| Crystal | Space group | Case | Method | Result |
|---|---|---|---|---|
| Sn3Ge4Si5 | Cm, #8 | neutral missing Si atom (v_{Si}) (next to 1 Ge and 3 Sn), 24-atom supercell | r²SCAN+SOC | electronic density of states near the Fermi level (within about 0.4 eV) 0.184 states/eV per atom |
| Cd2HgTe3 | P3m1, #156 | Se substituting for Te (Se_{Te}) (next to 3 Cd and 1 Hg), 1 out of 12 | LDA | theoretical HOMO-LUMO gap 0.056 eV |